Calculated properties

compound, symmetry, case, functional, remark, result
ScBiAl2O6, R3, "neutral Al vacancy (site 2 of 2), 40-atom cell, from the pure elements", r²SCAN, -, defect formation energy 10.38 eV
hexagonal Ti4GaC2Bi, "P-6m2, No. 187", -, DFT-LDA, -, density of states within about 0.4 eV of the Fermi level 0.561 states/eV per atom
Cd2Zn3S3Te2, R3m, -, GGA-PBE, -, lattice constant a 4.179 Å; lattice constant c 51.88 Å
orthorhombic ordered Hf0.5Ti0.5Si2 (110) surface, "F222, No. 22", film thickness 4.3 Å, RPBE, -, density of states within about 0.2 eV of the Fermi level 0.450 states/eV per atom
hexagonal ordered W0.5Mo0.5Te2, "P-6m2, No. 187", "neutral Te on the Mo site, 24-atom supercell, referenced to the pure elements", rVV10, doubtful, defect formation energy 3.03 eV
2H-WSSe, -, "two-dimensional crystal, 2-layer stack", HSE06@PBE, doubtful, electron affinity 3.01 eV
trigonal BaSr2Ti3O9, "P-3m1, No. 164", -, GGA-PBEsol, -, mean electron mass 0.55 m_e
tetragonal CoNiSi4 (101) surface, "P4/mmm, No. 123", film thickness 9.2 Å, GGA-PBEsol, -, computed band gap 0.00 eV
trigonal KTlCl2, "P-3m1, No. 164", -, PET-OMAD-S (machine-learned potential), -, energy of formation -1.45 eV/atom
In3Ga2P3As2, Cm, "neutral As vacancy (next to 1 Ga and 3 In), 30-atom cell, from the pure elements", r2SCAN+rVV10, doubtful: it includes the strain energy of another functional's geometry, defect formation energy 2.47 eV
orthorhombic WVS4, "Pmmn, No. 59", "two-dimensional crystal, 1L", MACE-MPA-0 (machine-learned potential), doubtful: it includes the strain energy of another functional's geometry, energy of formation -0.85 eV/atom
Mo4S3Te5, P3m1, "neutral H interstitial, 36-atom cell, from the pure elements", GGA-PBE, doubtful: it includes the strain energy of another functional's geometry, defect formation energy 0.42 eV
orthorhombic Ga4Al2P3N3, "C222, No. 21", -, PET-OMAD-S+D3(BJ) (machine-learned potential), -, bulk modulus 126 GPa
LaCo4Zn, P-6m2, -, GGA-PBEsol, -, volume 14.3 Å³/atom
alpha-quartz GeO2, P3121, "neutral Ge vacancy, 27-atom cell", HSE06@PBE, -, computed gap between filled and empty levels 2.076 eV; net spin moment of the cell 4 μB; largest spin moment on one atom 0.613 μB
tetragonal AuIn2, "P4/nmm, No. 129", -, GGA-PBEsol, -, density of states within about 0.2 eV of the Fermi level 0.389 states/eV per atom